Calculations on the (211) surface of tetragonal Sr2AlSbO6 [I4/m] with r²SCAN+rVV10 (remark: may be polar) yield a surface energy γ of 1.76 J m⁻². With r²SCAN's bands fitted to HSE06's (with spin-orbit coupling), we obtain for tetragonal Ag2GaBSe4 [I-4] a SOC-included HSE06 gap of the input bands of 1.88 eV. With r2SCAN meta-GGA, we obtain for the (111) surface of orthorhombic Rb2As3 [Fmmm] a surface energy γ of 0.15 J m⁻². With r2SCAN meta-GGA, we obtain for TaVO4 [I41md] a phonon mean-free-path at a normalised accumulated thermal conductivity of 0.5 at room temperature (Peierls–Boltzmann equation, r²SCAN) of 58.3 nm and a r2SCAN BTE 4ph share of heat-carrying phonon scattering at room temperature of 6.4 %.